Computed values

clean Co(0001) vs. amorphous HfO$_2$ with 6.7 OH/nm², initial uptake of tetrakis(dimethylamido)hafnium after the inhibitor bis(dimethylamino)dimethylsilane (100 Pa; a full layer wherever it stays), precursor partial pressure 10 Pa
functional: transition-state theory on optB88-vdW//r2SCAN+rVV10 (no better than guessing on published processes)
remark: r2SCAN+rVV10 missed its lab check on sticking probabilities; first steps on ideal surfaces, not a film's selectivity; one patch of a glass that a learned potential made; the limits are for a further step that takes 1 s or no time; this approach missed its lab check on selectivity; uptake on Co(0001) may be too high; uptake on HfO2 is rough
lower bound on log10(r$_{uptake}$ on Co(0001) / r$_{uptake}$ on HfO$_2$) at 150 °C: 7.1
orders of magnitude by which uptake on Co(0001) is faster than on HfO$_2$ at 150 °C, upper limit: 14.0